DFT results

Formula & Symmetry & Method & Result \\
\hline
monoclinic AsGe$_2$Ni$_8$ & C2/m & r2SCAN & real part of the dielectric function at 633 nm -4.6; ε″(633 nm) 17 \\
monoclinic Al$_4$Au$_2$Ca$_3$ & C2/m & r2SCAN & absorptive part of the interband relative permittivity at 3 eV 7.1; absorptive part of the interband relative permittivity at 5 eV 5.1 \\
hexagonal AlBa & P6$_3$/mmc & r²SCAN+rVV10 & unscreened Drude plasma frequency ħω_p 1.56 eV; smallest principal Drude plasma energy ħω_p 1.47 eV; lowest bulk plasmon energy 9.13 eV; localized surface plasmon resonance quality factor −ε$_1$/ε$_2$ at 633 nm 0.17; solar-weighted absorptance of an optically thick sample 53 %; daylight transmission at 10 nm thickness 42 % \\
triclinic FeO$_8$P$_2$Te & P$\bar{1}$ & r²SCAN+U & absolute value of the spin moment μ$_S$ at the Fe site (SOC included) 3.32 Bohr magnetons \\